Zr2SiC (P63/mmc)
functional: SG4
volume: 15.8 Å^3/atom

ZnBeSeTe (P3m1, No. 156)
functional: SCAN
computed energy gap: 1.54 eV

V<sub>3</sub>Mo<sub>2</sub> (R-3m, No. 166)
functional: vdW-DF-cx
density of states within about 0.2 eV of the Fermi energy: 0.841 states/eV per atom

lithium bifluoride (R-3m, No. 166)
functional: SevenNet-0 (machine-learned potential)
modulus of rigidity (Hill average): 17.42 GPa
Hill Young's modulus E<sub>H</sub>: 45.59 GPa
C<sub>11</sub>: 53.46 GPa
C<sub>12</sub>: 16.38 GPa
C<sub>13</sub>: 24.59 GPa
C<sub>33</sub>: 168.5 GPa